Simulation summary

According to r2SCAN, a S_O center in baddeleyite-type hafnia (O site type: 3 × Hf at mean 2.08 Å, spin polarization 0 μB at q = +4 and 1 μB at q = +3, metastable minimum used for q = +3) (remark: it has rearranged away from the named sites; the same atoms are lower as another defect; one charge is never the lowest (negative U); such values missed their lab check) has an E_rel (q = +4, from the q = +3 geometry) of 2.04 eV, an electron–phonon coupling strength (Huang–Rhys factor) in charge state +4, from the geometry of charge state +3 of 35, an effective mode energy in charge state +4, one-dimensional +4/+3 configuration coordinate of 56 meV, an E_rel (q = +3, from the q = +4 geometry) of 1.91 eV, an electron–phonon coupling strength (Huang–Rhys factor) in charge state +3, from the geometry of charge state +4 of 78 and an effective mode energy in charge state +3, one-dimensional +4/+3 configuration coordinate of 22 meV.